DFT results

Bi$_{2}$O$_{2}$Se (#139) / HSE06@PBE / calculated smallest valence-to-conduction band gap at the same k-point: 2.235 eV
zinc-blende AlAs(110) surface, 6.1 Å thick film / r²SCAN+rVV10 / calculated smallest valence-to-conduction band gap at the same k-point: 0.819 eV; vs expt.: bulk AlAs (cubic, F-43m): smallest direct gap 2.95 eV
Sn$_{5}$ZnO$_{6}$ (#25), 2D form, 2 monolayers / vdW-DF / calculated smallest valence-to-conduction band gap at the same k-point: 1.697 eV
ordered PbZr$_{0.5}$Ti$_{0.5}$O$_{3}$(010) surface (#38), 4.0 Å thick film / DFT (PBEsol) / calculated smallest valence-to-conduction band gap at the same k-point: 1.351 eV